As measured, Al2O3 (phase not stated) has a formation enthalpy of -1669.8 kJ/mol (298 K). Calculations on θ-alumina with r2SCAN yield a ΔH_f of -3.29 eV per atom.

With r2SCAN, we obtain for Ca3N2 (R-3c) a G of 41 GPa and an E of 105 GPa.

With r2SCAN, we obtain for Gd₄Te₇ (P-42m, #111) a G of 32 GPa and an E of 80 GPa.

Calculations on Hg₂CdTe₂S (Cmc2₁, #36) with r2SCAN+rVV10 yield a ρ_calc of 7.10 g/cm^3, an E_hull (compound itself excluded from the hull) of 56 meV/atom and a cohesive energy of 2.13 eV per atom.

With r2SCAN, we obtain for Y3Cu2Ga (P-3m1) an incompressibility of 73 GPa.

With r2SCAN, we obtain for Al₂TeS₂ (Cc, #9) a mean atomic volume of 25.3 Å³/atom.

With r2SCAN, we obtain for the (011) surface of NdNb2O6F (Imma) (remark: perhaps lowered by a distortion) a surface formation energy of 0.85 J m⁻².

Calculations on MnFe₂Ga₃ (100) (Cmmm, #65) with r2SCAN yield a surface formation energy of 1.49 J m⁻².